Calculated properties

Co2Ni8Zn (space group C2/m) by DFT (r2SCAN) → abs(C_Q) for Zn 0.385 MHz, highest nuclear quadrupole resonance frequency of zinc 0.110 MHz
ThPd (space group Pnma) by DFT (r2SCAN) → abs(C_Q) for Pd 115 MHz, highest nuclear quadrupole resonance frequency of palladium 34.3 MHz
V₂NiGe (space group P4/mmm) by DFT (r2SCAN) → abs(C_Q) for Ni 17.9 MHz, highest nuclear quadrupole resonance frequency of nickel 8.93 MHz, principal EFG component V_zz at the Ge site -5.60 ×10²¹ V/m², germanium electric field gradient (EFG) asymmetry parameter 0.00, abs(C_Q) for Ge 26.5 MHz, highest nuclear quadrupole resonance frequency of germanium 4.42 MHz
BaSc(AsO4)2 (space group C2/m) by DFT (r2SCAN) → abs(C_Q) for Sc 4.78 MHz, highest nuclear quadrupole resonance frequency of scandium 1.02 MHz, principal EFG component V_zz at the As site 4.23 ×10²¹ V/m², arsenic electric field gradient (EFG) asymmetry parameter 0.19, abs(C_Q) for As 31.8 MHz, highest nuclear quadrupole resonance frequency of arsenic 16.0 MHz
C4H8MnN2O6 (space group C2/c) by r²SCAN+U+rVV10 → abs(C_Q) for Mn 6.82 MHz, highest nuclear quadrupole resonance frequency of manganese 1.98 MHz
RbCaPSe₄ (space group P2₁/m) by r²SCAN+rVV10 → abs(C_Q) for Ca 1.51 MHz, highest nuclear quadrupole resonance frequency of calcium 0.302 MHz, principal EFG component V_zz at the P site -0.41 ×10²¹ V/m², phosphorus electric field gradient (EFG) asymmetry parameter 0.25
C₁₂H₃₄Gd₂N₂O₂₆P₄ (space group P-1) by r²SCAN+rVV10 → abs(C_Q) for Gd 331 MHz, highest nuclear quadrupole resonance frequency of gadolinium 171 MHz
BaNi₂Ga₃ (space group Cmcm) by DFT (r2SCAN) → abs(C_Q) for Ni 5.69 MHz, highest nuclear quadrupole resonance frequency of nickel 2.99 MHz
AlCrS₃ (space group Cmc2₁) by r²SCAN+rVV10 → abs(C_Q) for Cr 2.80 MHz, highest nuclear quadrupole resonance frequency of chromium 1.45 MHz
CsH₂Br₃ (space group C2/c) by r²SCAN+rVV10 → abs(C_Q) for H 0.061 MHz, highest nuclear quadrupole resonance frequency of hydrogen 0.046 MHz
Sr2ZnPtO6 (space group P21/c) by DFT (r2SCAN) → abs(C_Q) for Zn 0.727 MHz, highest nuclear quadrupole resonance frequency of zinc 0.212 MHz
CrMn2CuN (space group P-4m2) by DFT (r2SCAN) → abs(C_Q) for Mn 66.7 MHz, highest nuclear quadrupole resonance frequency of manganese 20.0 MHz, principal EFG component V_zz at the Cu site -0.28 ×10²¹ V/m², copper electric field gradient (EFG) asymmetry parameter 0.00, abs(C_Q) for Cu 1.48 MHz, highest nuclear quadrupole resonance frequency of copper 0.741 MHz
Sr₂InGa₂ (space group P4/mbm) by DFT (r2SCAN) → abs(C_Q) for In 94.1 MHz, highest nuclear quadrupole resonance frequency of indium 15.7 MHz, principal EFG component V_zz at the Ga site 6.52 ×10²¹ V/m², gallium electric field gradient (EFG) asymmetry parameter 0.84, abs(C_Q) for Ga 27.0 MHz, highest nuclear quadrupole resonance frequency of gallium 15.0 MHz
ScHf4N5 (space group I4/m) by DFT (r2SCAN) → abs(C_Q) for Hf 94.1 MHz, highest nuclear quadrupole resonance frequency of hafnium 19.9 MHz
ScIn₄ (space group I4/m) by DFT (r2SCAN) → abs(C_Q) for In 185 MHz, highest nuclear quadrupole resonance frequency of indium 30.1 MHz
Zr2Al (space group I4/mcm) by DFT (r2SCAN) → abs(C_Q) for Al 5.39 MHz, highest nuclear quadrupole resonance frequency of aluminum 1.62 MHz
BaIrCu₂ (space group R-3m) by DFT (r2SCAN) → abs(C_Q) for Cu 25.9 MHz, highest nuclear quadrupole resonance frequency of copper 13.0 MHz
Ca4ScSn3 (space group I4/mcm) by DFT (r2SCAN) → abs(C_Q) for Sc 3.60 MHz, highest nuclear quadrupole resonance frequency of scandium 0.771 MHz
MgAlTiS₄ (space group Imma) by DFT (r2SCAN) → abs(C_Q) for Al 1.24 MHz, highest nuclear quadrupole resonance frequency of aluminum 0.348 MHz, principal EFG component V_zz at the Ti site 7.12 ×10²¹ V/m², titanium electric field gradient (EFG) asymmetry parameter 0.63, abs(C_Q) for Ti 42.5 MHz, highest nuclear quadrupole resonance frequency of titanium 8.73 MHz
BaLaPt₂ (space group R-3m) by DFT (r2SCAN) → abs(C_Q) for La 14.7 MHz, highest nuclear quadrupole resonance frequency of lanthanum 3.15 MHz
LaTe₂S (space group Cmcm) by r²SCAN+rVV10 → abs(C_Q) for S 5.88 MHz, highest nuclear quadrupole resonance frequency of sulfur 2.94 MHz
In₂Ga₃Bi₂ (space group C2/m) by r²SCAN+rVV10 → abs(C_Q) for Bi 186 MHz, highest nuclear quadrupole resonance frequency of bismuth 30.0 MHz
Cs₂SrV₂O₇ (space group C2/c) by DFT (r2SCAN) → abs(C_Q) for Sr 26.0 MHz, highest nuclear quadrupole resonance frequency of strontium 4.13 MHz, principal EFG component V_zz at the V site 4.70 ×10²¹ V/m², vanadium electric field gradient (EFG) asymmetry parameter 0.23, abs(C_Q) for V 5.90 MHz, highest nuclear quadrupole resonance frequency of vanadium 1.26 MHz